1. HfN(101̄0) (No. 194), 13.5 Å film: HSE06 work function 3.89 eV; vs measured: HfN (Fm-3m): work function 3.7 eV
2. K2NaZnF6 (Fm-3m), (110) surface, 8.8 Å film: PBEsol work function 7.59 eV
3. Al₂Ga₂Co₃(0001) (No. 166), 6.4 Å film: r2SCAN work function 4.79 eV
4. MoV₆, thin (100)-oriented layer, about 9 Å thick ({332} on the underlying cubic axes), with Nb for the outermost V: HSE06 work function 3.63 eV
5. Ni₂Pt₂W(100) (No. 12), 9.0 Å film: PBEsol work function 5.11 eV
6. AlLa₂Si, thin (110)-oriented layer, about 10 Å thick (on the ordered crystal's own axes), with Y for the outermost La: PBEsol work function 3.13 eV
7. Ag₃PdLa₄(110) (No. 123), 7.9 Å film: r²SCAN+rVV10 work function 2.99 eV
8. LaGa3 (C2/m), (100) surface, 10.9 Å film: r²SCAN+SOC work function 3.75 eV
9. Al₃Co₂Rh(110) (No. 123), 4.1 Å film: PBEsol work function 4.78 eV
10. Y₂C, thin (112̄0)-oriented layer, about 7 Å thick: r²SCAN+SOC work function 2.78 eV
11. Cu₂Ac₂O₅(001) (No. 12), 9.8 Å film: HISS work function 2.20 eV
12. Mo₃W₂V₃(010) (No. 71), 10.9 Å film: PBEsol work function 4.76 eV
13. BiSnTi₄N₂(112̄0) (No. 187), 8.0 Å film: AM05 work function 3.38 eV
14. Rh₄Mo(110) (No. 87), 12.8 Å film: PBEsol work function 4.63 eV
15. La₂AsTe(110) (No. 123), 15.6 Å film: HSE06 work function 2.80 eV
16. Ga₂Pt₄Ca₃(110) (No. 12), 7.8 Å film: HSE06 work function 3.34 eV